{"compound": "CoTeSe", "space_group": "Pmn21", "system": "transition: Curie", "method": "PBE force theorem", "Curie-Weiss temperature by the force theorem [K]": 232, "magnon bandwidth by the force theorem [meV]": 212, "spin-wave stiffness by the force theorem [meV Å²]": 471}
{"compound": "CsMnVS4", "space_group": "#82", "method": "DFT (r2SCAN)", "largest atomic moment [μB]": 3.97, "magnetisation [T]": 0.00, "lead of parallel spins over the best other order [meV per magnetic atom]": -5}
{"compound": "Sr2Fe2O5", "space_group": "#123", "method": "DFT (r2SCAN)", "density [g/cm³]": 5.26, "cohesive energy [eV/atom]": 5.38}
{"compound": "AgCa2YSe4", "space_group": "I4/mmm", "method": "DFT (PBEsol)", "formation energy [eV per atom]": -1.6}